B3LYP-D4/C-PCM with 12 explicit outer waters gives the water-solvated [Ce(C6H5O7)(OH)(H2O)4] complex (square antiprismatic, singlet, ligand bound by 1 alcohol O and 2 carboxyl O, protonated at carboxyl O; ligand, in any protonation state: citrate) an average of the Ce–O(alcohol) bond lengths of 2.179 Å, a mean coordination bond length ⟨Ce–O(carboxyl)⟩ of 2.400 Å, an average Ce–OH bond length of 2.212 Å, a mean cerium–oxygen distance for inner-sphere water ligands of 2.542 Å, a no. of H-bonds donated to outer H₂O of 7 and a number of hydrogen bonds accepted from outer-sphere water molecules of 8.